First-principles data

β-Si3N4, gold atom occupying a silicon lattice site (Au_Si), charge -2, spin 1/2, about C1 symmetry, nucleus: Au with 4 N at 2.04 to 2.16 Å, part of the defect and with the most spin by HSE06 (remark: transition-metal guests' couplings missed their lab check; the orbital term is left out, and may be large) => ¹⁹⁷Au principal hyperfine coupling constant of smallest magnitude -7.57 MHz, middle-magnitude ¹⁹⁷Au hyperfine A-tensor eigenvalue -59.3 MHz, largest-magnitude ¹⁹⁷Au hyperfine A-tensor eigenvalue -96.8 MHz, core-polarization part of the isotropic ¹⁹⁷Au hyperfine coupling -68.0 MHz
alpha-quartz SiO2 (P3221, #154), gold atom occupying a silicon lattice site (Au_Si), charge +1, spin 1, about C1 symmetry, nucleus: Au with 4 O at 1.87 to 1.89 Å, part of the defect and with the most spin by HSE06 (remark: transition-metal guests' couplings missed their lab check; the orbital term is left out, and may be large) => ¹⁹⁷Au principal hyperfine coupling constant of smallest magnitude -62.9 MHz, middle-magnitude ¹⁹⁷Au hyperfine A-tensor eigenvalue -69.9 MHz, largest-magnitude ¹⁹⁷Au hyperfine A-tensor eigenvalue -73.9 MHz, core-polarization part of the isotropic ¹⁹⁷Au hyperfine coupling -34.6 MHz
monoclinic HfO2 (P21/c), Au on Hf's site, charge -2, spin 1/2, about C1 symmetry, nucleus: Au with 4 O at 2.06 to 2.23 Å, part of the defect and with the most spin by HSE06 (remark: transition-metal guests' couplings missed their lab check; the orbital term is left out, and may be large) => ¹⁹⁷Au principal hyperfine coupling constant of smallest magnitude -169 MHz, middle-magnitude ¹⁹⁷Au hyperfine A-tensor eigenvalue -179 MHz, largest-magnitude ¹⁹⁷Au hyperfine A-tensor eigenvalue -252 MHz, core-polarization part of the isotropic ¹⁹⁷Au hyperfine coupling -101 MHz